DFT results

KMgSb(100) surface [P4/nmm], slab thickness = 4.8 Å; GGA-PBE; electron affinity: 2.02 eV